r2SCAN run on HfNb2O6(001) surface (space group P42/mnm), slab thickness = 17.9 Å (remark: doubtful: it includes the strain energy of another functional's geometry) finished: γ_surf = 1.16 J m⁻²